Calculated properties

We ran G0W0 from r2SCAN (with r2SCAN's spin-orbit coupling added) on CsGaSe2-mC16 (C2/c) and found that its computed least direct gap by G0W0 with spin-orbit coupling is 4.39 eV and its computed excess of the least direct gap over the band gap by G0W0 with spin-orbit coupling is 0.04 eV.
When Li$_{3}$YBi$_{2}$Se$_{2}$S$_{4}$ (C2/m) is calculated with G0W0 from r2SCAN (with r2SCAN's spin-orbit coupling added), the computed least direct gap by G0W0 with spin-orbit coupling is 2.23 eV and the computed excess of the least direct gap over the band gap by G0W0 with spin-orbit coupling is 0.13 eV.
When Na$_{5}$InO$_{4}$ (Pmmn) is calculated with G0W0 from r2SCAN (with r2SCAN's spin-orbit coupling added), the computed least direct gap by G0W0 with spin-orbit coupling is 4.25 eV and the computed excess of the least direct gap over the band gap by G0W0 with spin-orbit coupling is 0.00 eV.
When NbVO$_{5}$ (Cc) is calculated with G0W0 from r2SCAN (with r2SCAN's spin-orbit coupling added), the computed least direct gap by G0W0 with spin-orbit coupling is 4.11 eV and the computed excess of the least direct gap over the band gap by G0W0 with spin-orbit coupling is 0.15 eV.
When ordered Cs$_{0.5}$Li$_{0.5}$N$_{3}$ (I-42d) is calculated with G0W0 from r2SCAN (with r2SCAN's spin-orbit coupling added), the computed least direct gap by G0W0 with spin-orbit coupling is 8.26 eV and the computed excess of the least direct gap over the band gap by G0W0 with spin-orbit coupling is 0.08 eV.
We ran G0W0 from r2SCAN (with r2SCAN's spin-orbit coupling added) on Tl$_{2}$(BH$_{4}$)Br (R3m) and found that its computed least direct gap by G0W0 with spin-orbit coupling is 4.38 eV and its computed excess of the least direct gap over the band gap by G0W0 with spin-orbit coupling is 0.02 eV.
We ran G0W0 from r2SCAN (with r2SCAN's spin-orbit coupling added) on lead(II) tellurite (P2$_{1}$/c) and found that its computed least direct gap by G0W0 with spin-orbit coupling is 4.11 eV and its computed excess of the least direct gap over the band gap by G0W0 with spin-orbit coupling is 0.01 eV.
When dipotassium peroxide (Cmce) is calculated with G0W0 from r2SCAN (without spin-orbit coupling, for such light atoms), the computed least direct gap by G0W0 with spin-orbit coupling is 5.55 eV and the computed excess of the least direct gap over the band gap by G0W0 with spin-orbit coupling is 0.17 eV.
When KF$_{2}$ (I4/mmm) is calculated with G0W0 from r2SCAN (without spin-orbit coupling, for such light atoms), the computed least direct gap by G0W0 with spin-orbit coupling is 4.47 eV and the computed excess of the least direct gap over the band gap by G0W0 with spin-orbit coupling is 0.09 eV.
We ran G0W0 from r2SCAN (with r2SCAN's spin-orbit coupling added) on CsAgO (I4/mmm) and found that its computed least direct gap by G0W0 with spin-orbit coupling is 3.00 eV and its computed excess of the least direct gap over the band gap by G0W0 with spin-orbit coupling is 0.00 eV.